GGA-PBEsol gives Al2ZnPtCa in I4mm a formation energy of -0.64 eV per atom. HSE gives ordered Zr0.5Ti0.5ZnCuIn in P-4m2 a formation energy of -0.10 eV per atom.